formula, symmetry, case, theory, remark, result
Ag2CrO2, -, "(10-10)-oriented slab, t ≈ 10 Å, outermost Ag atoms replaced with Au", DFT (r2SCAN), -, mean density of states in a window of roughly ±0.2 eV centred on EF 0.242 states/eV per atom; DOS spin polarization near EF 63.20 %; maximum local spin moment 2.506 μB
MnCo3 (100) surface, #139, film 6.9 angstroms in thickness, DFT (PBEsol), -, mean density of states in a window of roughly ±0.2 eV centred on EF 1.702 states/eV per atom; DOS spin polarization near EF -21.81 %; maximum local spin moment 3.484 μB
Au3Cu, #166, -, WC, -, mean density of states in a window of roughly ±0.2 eV centred on EF 0.283 states/eV per atom; avg. Fermi velocity vF 12.13 10⁵ m/s
MgY2Ag, -, "(110)-oriented slab, t ≈ 10 Å, outermost Ag atoms replaced with Cu", DFT (r2SCAN), -, mean density of states in a window of roughly ±0.2 eV centred on EF 0.948 states/eV per atom
D024 ZrPd3 (0001) surface, -, film 16.1 angstroms in thickness, DFT (r2SCAN), -, mean density of states in a window of roughly ±0.2 eV centred on EF 0.171 states/eV per atom
Sc5Bi4Te, #87, -, r²SCAN+SOC, -, mean density of states in a window of roughly ±0.2 eV centred on EF 0.330 states/eV per atom
MgAuZn2, #139, -, mBEEF, -, mean density of states in a window of roughly ±0.2 eV centred on EF 0.195 states/eV per atom; avg. Fermi velocity vF 11.18 10⁵ m/s
ScZr8, -, "(10-10) film, about 7 Å thick ({11-20} on the underlying hexagonal axes)", WC, -, mean density of states in a window of roughly ±0.2 eV centred on EF 1.677 states/eV per atom
Sc3SiSe, #11, -, hybrid DFT (HSE06), -, mean density of states in a window of roughly ±0.2 eV centred on EF 0.646 states/eV per atom
Ti4RuCoCu2, P4mm, "(110) surface, 10.8 Å film", DFT (PBEsol), -, mean density of states in a window of roughly ±0.2 eV centred on EF 0.913 states/eV per atom; DOS spin polarization near EF -2.63 %; maximum local spin moment 0.902 μB
In2AlSb3 (010) surface, #36, film 9.1 angstroms in thickness, HISS, doubtful, mean density of states in a window of roughly ±0.2 eV centred on EF 0.333 states/eV per atom
Ag4In5 (100) surface, #12, film 15.0 angstroms in thickness, DFT (PBEsol), doubtful, mean density of states in a window of roughly ±0.2 eV centred on EF 0.359 states/eV per atom
Hf2MoZn2 (100) surface, #65, film 3.6 angstroms in thickness, hybrid DFT (HSE06), -, mean density of states in a window of roughly ±0.2 eV centred on EF 0.645 states/eV per atom
Sr8Ag (100) surface, #139, film 6.8 angstroms in thickness, r²SCAN+SOC, -, mean density of states in a window of roughly ±0.2 eV centred on EF 1.222 states/eV per atom
ThC, -, "(001) film, about 8 Å thick, with Y for the outermost Th", DFT (PBEsol), -, mean density of states in a window of roughly ±0.2 eV centred on EF 0.758 states/eV per atom
TaRuRhGa, #119, -, hybrid DFT (HSE06), -, mean density of states in a window of roughly ±0.2 eV centred on EF 0.217 states/eV per atom; avg. Fermi velocity vF 7.935 10⁵ m/s